DFT results

HSEsol run on In15MnTe8S16 (Cm) finished: mass per unit volume = 4.43 g/cm^3, energy relative to competing phases = 63 meV atom⁻¹
r²SCAN+rVV10 run on Bi2Au3Na3 (R-3m) finished: elastic shear modulus = 16 GPa, Young's modulus E = 42 GPa
r2SCAN meta-GGA run on CoHfGe (Pnma) finished: maximum atomic magnetic moment μ_max = 1.01 μ_B, saturation magnetization = 0.24 T, absolute DOS spin polarization at EF = 18 %, ferromagnetic stabilization energy relative to the lowest competing magnetic order = 9 meV per magnetic atom
HSE06+D3 run on matlockite-type BiOBr finished: theoretical minimum direct band gap = 3.30 eV, theoretical band-gap energy (incl. SOC) = 2.67 eV, mass per unit volume = 8.45 g/cm^3, energy relative to competing phases = -94 meV atom⁻¹ [experiment: smallest direct gap = 3.0 eV (293 K, optical absorption), band gap = 2.87 eV, density = 8.1 g/cm³]
HSE06 hybrid DFT run on ZnC4H2O4·2H2O (P21/c) finished: theoretical band gap Eg = 4.1 eV
r²SCAN+rVV10 run on Mg2TeS (I-42d), (102)-oriented surface finished: surface energy = 0.6 J/m²
DFT (PBEsol) run on MgTb2Ge2 (P4/mbm), (211)-oriented surface finished: surface energy = 1.3 J/m²
r2SCAN meta-GGA run on CoHf3 (Cmcm), neutral missing cobalt atom finished: formation energy of a vacancy of the most electronegative species = 1.47 eV, total magnetic moment difference (cell with one vacancy minus perfect cell) = 2.09 μ_B
RPBE run on CoErSi (Pnma), (101)-oriented surface finished: RPBE adsorption energy of N = -0.85 eV
r2SCAN meta-GGA run on BeCdSi2P4 (I-4) finished: cell volume per atom = 19 Å^3/atom
r²SCAN+rVV10 run on InCaSb (Cmcm) finished: bulk modulus B = 44 GPa
r2SCAN meta-GGA run on Tm2Cu2Pb (P4/mbm) finished: formation energy = -0.4 eV atom⁻¹
r²SCAN+rVV10 run on RbBiS2 (R-3m) finished: net spin moment = 0.0 μB per atom
r²SCAN+rVV10 run on Al4CdP4Se (R3m) finished: formation energy = -0.7 eV atom⁻¹
r2SCAN meta-GGA run on ZnLiKS2 (I-4m2) finished: net spin moment = 0.0 μB per atom
r²SCAN0 run on MgCa26O27 (Fm-3m) finished: mass per unit volume = 3.42 g/cm^3, energy relative to competing phases = 16 meV atom⁻¹
r²SCAN+U run on W2NiZnO8 (P2/c) finished: theoretical minimum direct band gap = 3.33 eV, theoretical band-gap energy (incl. SOC) = 3.07 eV
RPA, on RPBE's structures run on Pd2CaSi2 (I4/mmm), (112)-oriented surface, sites: 1 finished: CO adsorption energy (RPA) = -0.30 eV
r²SCANh run on Ba2FeNbO6 (Fm-3m) finished: cell volume per atom = 13 Å^3/atom
r²SCAN+U run on CoBaSiO4 (P63) finished: cell volume per atom = 15 Å^3/atom
r2SCAN meta-GGA run on AlMn4V3 (Im-3m), (211)-oriented surface finished: surface energy = 2.3 J/m²
r2SCAN meta-GGA run on YZrNi2 (P21/m) finished: formation energy = -0.4 eV atom⁻¹
r²SCAN, against HSE06's band edges run on orthorhombic CaF2, nitrogen interstitial finished: defect donor level below the conduction band edge = 6.68 eV, acceptor ionization energy = 5.31 eV, depth of the defect's deepest level from the nearer band edge = 4.71 eV
HSE06 hybrid DFT run on AlZnON (Pna21) finished: theoretical minimum direct band gap = 3.62 eV
HSE06 hybrid DFT run on AlHg2AgS4 (I-42m) finished: theoretical band gap Eg = 1.6 eV
r2SCAN meta-GGA run on Ni4ZrGe2 (P42/mnm), (310)-oriented surface, no spin finished: work function φ = 4.3 eV
r2SCAN meta-GGA run on NbNd2KO6 (P21/c) finished: cell volume per atom = 15 Å^3/atom
r²SCANh run on Al7Ga16In8YO48 (C2) finished: cell volume per atom = 11 Å^3/atom
r²SCAN+D4 run on Bi2AsSe2 (C2/m) finished: interlayer slip barrier per unit area = 5.96 meV/Å^2
r2SCAN meta-GGA run on In5Pt2Ba (Immm) finished: mass per unit volume = 9.34 g/cm^3, energy relative to competing phases = -8 meV atom⁻¹, energy of cohesion = 3.85 eV atom⁻¹, Fermi-level density of states = 0.27 per eV per atom
r2SCAN meta-GGA run on Cr3FeZn2O8 (R-3m), neutral missing oxygen atom finished: total magnetic moment difference (cell with one vacancy minus perfect cell) = 0.00 μ_B
r2SCAN meta-GGA run on Ga2Ta3 (P4/mbm), no spin finished: mass per unit volume = 13.80 g/cm^3, energy of cohesion = 6.27 eV atom⁻¹, Fermi-level density of states = 0.294 per eV per atom